Within MS-PBEl, Nb2V3Rh [P63/mmc] (remark: doubtful: it includes the strain energy of another functional's geometry) is found to have a formation energy of -0.3 eV per atom.

BaHfAsPO₈ [Cm] was studied in HSE06, where its density equals 4.905 g/cm³, its mean distance to the nearest neighbour equals 1.733 Å, its lattice constant a equals 8.651 Å, its lattice constant b equals 5.430 Å, its lattice constant c equals 7.932 Å and its β of the conventional cell equals 92.62 °.

Within vdW-DF2, the (100) BaIrPdIn₂ surface [P4/nmm] (7.0 Å film) (remark: doubtful: it includes the strain energy of another functional's geometry) is found to have a surface energy of 0.6 J/m².

A tantalum dopant on a copper site in Heusler TiCu₂Al (1 in 16) was studied in HSE06 (remark: doubtful: it includes the strain energy of another functional's geometry), where its substitution energy equals 1.4 eV.

Within HSE06, a neutral tin antisite on the calcium site in Ca₂Zn₃Ga₄Sn [P4̄m2] (30-atom cell) is found to have a density of states within about 0.4 eV of the Fermi level of 0.203 states/eV per atom.

Within HSE06, Ti₂Nb₃N₅ [C2/m] (remark: doubtful: it includes the strain energy of another functional's geometry) is found to have a formation energy of -1.4 eV per atom.

Within WC, a tellurium dopant on a sulfur site in a sheet of HfS₂ (1 in 24) is found to have an ionization energy of 6.2 eV.

Within r²SCAN, Co₂Ag₅Al [P4mm] is found to have a volume of 15 Å³ per atom.

Within GAM, a nickel dopant on a palladium site (site 3 of 4) in Zr₂Pd₉Ag [P4/mmm] (1 in 18) is found to have a density of states within about 0.4 eV of the Fermi level of 0.581 states/eV per atom.

A lead dopant on a bismuth site in LaBi₂O₄I [P4/mmm] (1 in 8) was studied in optB88-vdW (remark: doubtful), where its net spin moment of the cell equals 0.183 μB and its largest spin moment on one atom equals 0.017 μB.

MnPt6Zn5 [Cmmm] was studied in PBEsol+DMFT (remark: not the ground state), where its largest lasting moment of a d shell in the paramagnet equals 3.887 μB and its largest instantaneous moment of a d shell equals 3.993 μB.

Within SCAN+rVV10, CsRb2Ag3Bi2 [R-3m] is found to have a formation energy of -0.3 eV per atom.

A copper dopant on a chromium site in Ta₂MoCrN₄ [P6̄m2] (1 in 4) was studied in PBEsol+DMFT, where its largest lasting moment of a d shell in the paramagnet equals 2.664 μB and its largest instantaneous moment of a d shell equals 3.070 μB.

A neutral aluminum vacancy (site 2 of 5) in In₂Al₅As₆Sb [Cm] (42-atom cell) was studied in r²SCAN, where its mean outward shift of the defect site's first shell of neighbours equals -0.107 Å and its largest shift of a host atom equals 0.308 Å.

Hf₂Co₂Zn [Immm] was studied in PBEsol, where its formation energy equals -0.4 eV per atom.

Within N12-SX, L12 NbAl₃ is found to have a computed band gap of 0.0 eV. When NbAl3 (phase not stated) is measured, the band gap is 0 eV (metallic, no gap).

A gold dopant on a zinc site (site 2 of 2) in Mg₄Zn₃O₇ [R3̄m] (11.1% Au) was studied in HSEsol, where its computed gap between filled and empty levels equals 1.776 eV, its net spin moment of the cell equals 1 μB and its largest spin moment on one atom equals 0.495 μB.

Within evGW@r2SCAN, Li₅AgO₄ [C2/m] is found to have a computed band gap of 4.7 eV.

Mg₈PSe₇ [Immm] (close pair) was studied in revPBE0, where its computed widest gap near the Fermi level equals 3.182 eV and its computed gap between filled and empty levels equals 3.182 eV.

Within PBEsol, rhombohedral KNbO₃ is found to have a bulk modulus of 133 GPa. When KNbO3 (orthorhombic, Amm2) is measured, the bulk modulus is 143 GPa (300 K, isothermal, Murnaghan fit up to 12 GPa, X-ray diffraction under pressure).

A bismuth dopant on a selenium site in MgCd₃Se₄ [P4̄3m] (1 in 16) was studied in HSE06, where its computed widest gap near the Fermi level equals 1.152 eV and its computed gap between filled and empty levels equals 0.000 eV.

Within SevenNet-0 (machine-learned potential), Ga substituting for Fe (next to 8 Fe) in Fe11Si5 [Pm-3m] (1 in 22) is found to have a substitution energy of 0.2 eV.

Within r2SCAN+D4, an atomically thin sheet of CaZnAsCl [R3̄m] (1 layer) is found to have an electron affinity of 3.7 eV.

Within r²SCAN, PbGe₂Br₆ [C2/m] (remark: doubtful) is found to have a hole mass (harmonic mean over directions) of 1.088 m_e.

Within HSE06, a neutral S-on-In antisite (next to 1 Ga and 3 Se) in a sheet of In3GaSe3S (32-atom cell) is found to have a height between the outermost atoms of 5.547 Å, a mean outward shift of the defect site's first shell of neighbours of -0.066 Å and a largest shift of a host atom of 0.713 Å.

Within PET-OMat-S (machine-learned potential), Ag₂Sb₂SeS₅ [Cm] is found to have a shear modulus (Hill average) of 10.53 GPa, a Young's modulus (Hill average) of 28.29 GPa, a highest zone-centre vibration of the computed cell of 387.0 cm⁻¹, an energy of mixing from AgSbSe3 and AgSbS3 in the C2/m structure of 4.433 meV/atom, a Poisson's ratio (Hill average) of 0.344 and a longitudinal speed of sound in a polycrystal of 3.120 km/s.

Within optB86b-vdW, a cadmium dopant on a thallium site in RbTlI₂ [R3m] (1 in 7) is found to have a net spin moment of the cell of 0.999 μB and a largest spin moment on one atom of 0.305 μB.

Within r2SCAN+D3(BJ)-ATM, a silver dopant on a silicon site in Nb₃Si₂ [P4/mbm] (1 in 12) is found to have a density of states within about 0.4 eV of the Fermi level of 0.485 states/eV per atom.

Within PBEsol+DMFT, CaMn₂Bi₂ [P2₁/m] (remark: not the ground state) is found to have a largest lasting moment of a d shell in the paramagnet of 3.890 μB and a largest instantaneous moment of a d shell of 3.973 μB.

A germanium dopant on a bismuth site in Ca₅Bi₃ [P6₃/mcm] (1 in 12) was studied in HSE06, where its substitution energy equals 0.8 eV.

A neutral Pd vacancy in IrPd2Te6 [P-31m] (27-atom cell) was studied in HSE06, where its density of states within about 0.4 eV of the Fermi level equals 0.280 states/eV per atom.

Within HSE06, a selenium dopant on an antimony site (site 2 of 8) in In₃AlSb₄ [R3m] (4.17% Se) is found to have a computed widest gap near the Fermi level of 0.260 eV and a computed gap between filled and empty levels of 0.000 eV.